DFT results

the gas-phase dissociative electron attachment e⁻ + tBuBr → CH3CBrCH3 + CH3⁻, parent molecule: tert-butyl bromide | CCSD(T)//ωB97X-D3(BJ) (remark: not checked against measurements) | thermochemical reaction threshold ΔE(0 K) 3.69 eV
reaction MoCp2* → Mo(Cp)* + (Cp)* on Si-terminated tetragonal MoSi2(112) | harmonic transition-state theory on r2SCAN+rVV10//rev-vdW-DF2 (remark: the same calculation in rev-vdW-DF2 missed its lab check on barriers; the saddle is mainly another motion than the bond's breaking) | log10 of the forward rate coefficient in s⁻¹ at 200 °C 9.1 | log10 of the forward rate coefficient in s⁻¹ at 300 °C 9.8 | log10 of the forward rate coefficient in s⁻¹ at 400 °C 10.3
gallium nitride (GaN), rhenium substituting for gallium (ReGa), most favourable atomic arrangement for each defect charge | HSEsol (remark: not checked against measurements) | lowest principal value of the elastic dipole tensor for q = +2, E_F = E_VBM (positive = expansive) 1.2 eV | middle of the three eigenvalues of the elastic dipole P, charge state q = +2, Fermi level pinned at the VBM, P > 0 for expansion 9.9 eV | largest elastic dipole eigenvalue at charge +2, Fermi energy at the valence-band maximum (positive if the lattice expands) 9.9 eV
otherwise hydrogen-covered silicon (110) surface, reaction NH3(g) → NH2* + H* (dissociative adsorption) at two bonded surface atoms (bare Si and bare Si), lateral cell area of 1.25 nm² | transition-state theory on HSE06-D3(BJ)//r2SCAN+rVV10 with a CCSD(T) cluster correction (remark: r2SCAN+rVV10 missed its lab check on barriers) | decadic logarithm of the rate per available site in 1/s, from the gas phase over the barrier, at 1 Torr and 400 °C 4.5 | decadic logarithm of the rate per available site in 1/s, from the gas phase over the barrier, at 1 Torr and 600 °C 3.9 | decadic logarithm of the rate per available site in 1/s, from the gas phase over the barrier, at 1 Torr and 800 °C 3.6 | decadic logarithm of the rate per available site in 1/s, from the gas phase over the barrier, at 1 Torr and 1000 °C 3.5 | log10(k/s⁻¹) from the adsorbed state at 400 °C 5.0 | log10(k/s⁻¹) from the adsorbed state at 600 °C 6.8